Computed values

gas-phase reaction GeH3(OH) → GeH2 + H2O | transition-state theory on PBE0-D3(BJ) (remark: not checked against measurements) | common logarithm of the unimolecular rate coefficient in the high-pressure limit (s⁻¹), 200 °C: -12.4 | common logarithm of the unimolecular rate coefficient in the high-pressure limit (s⁻¹), 300 °C: -7.9 | common logarithm of the unimolecular rate coefficient in the high-pressure limit (s⁻¹), 400 °C: -4.7
gas-phase reaction InH2(NiPr2) → InH2(NHiPr) + propene | transition-state theory on ωB97M-V//PBE0-D3(BJ) (remark: not checked against measurements) | common logarithm of the unimolecular rate coefficient in the high-pressure limit (s⁻¹), 200 °C: -15.8 | common logarithm of the unimolecular rate coefficient in the high-pressure limit (s⁻¹), 300 °C: -10.6 | common logarithm of the unimolecular rate coefficient in the high-pressure limit (s⁻¹), 400 °C: -7.0